DFT results

amorphous HfO2 with 6.7 OH per 100 Å² of surface, reaction O-H* + Hf(NMe2)4 → O-Hf(NMe2)3* + HNMe2 (Hf(NMe2)4 = tetrakis(dimethylamido)hafnium) at a full inhibitor layer of benzoic acid (bound by PhCOOH + OH* → C7H5O2* + H2O; 5.0 per nm²), less one molecule per cell,, surface cell area 1.19 nm², p = 10 Pa by transition-state theory on r2SCAN+rVV10 (remark: not checked against measurements; a higher saddle may lie on the way; a surface atom is drawn up, over an unknown barrier; an unconfirmed saddle; includes a rearrangement of the surface; one patch of a glass that a learned potential made; other bonds change too; the inhibitors move aside, over an unknown barrier; with estimated vibrations) → log10 of the net rate per site in s⁻¹, ignoring competing reactions (150 °C) -28.3, log10 of the net rate per site in s⁻¹, ignoring competing reactions (250 °C) -23.9, log10 of the net rate per site in s⁻¹, ignoring competing reactions (350 °C) -20.9